Computed values

optB88-vdW//rev-vdW-DF2 gives the carbon-depositing step CH3C(C)C(C)(CH3)O* → CH3C(C)C(CH3)O* + C* on the (0001) face of ruthenium (remark: the same calculation in rev-vdW-DF2 missed its lab check) an activation energy from the adsorbed reactant of 0.74 eV.
RPBE//rev-vdW-DF2 gives the reaction SiF2CH3* → SiFCH3* + F* on Mo(110) an activation energy from the adsorbed reactant of 0.63 eV.